Simulation summary

- Si-C bond breaking by OH⁻ in the water-solvated SiF3-CH3 cluster model of a low-permittivity organosilicate, microsolvated by 2 extra waters, 1 mol/L etchant, associative route: ωB97M-V/SMD//B3LYP-D4 (remark: this method missed its lab check) Gibbs free energy of the reactant complex relative to the separated reactants at 25 °C 31.8 kJ mol⁻¹, Gibbs free energy of the first transition state (Si-O bond formation and H transfer) relative to the separated reactants at 25 °C 34.8 kJ mol⁻¹, Gibbs energy of the addition intermediate at 25 °C measured from the isolated reactants -58.1 kJ mol⁻¹, Gibbs energy of the second transition state relative to the separated reactants (Si-O forms, Si-C breaks and H transfer, 25 °C) 83.6 kJ/mol, ΔG(separated reactants → product complex) at 25 °C -158.4 kJ mol⁻¹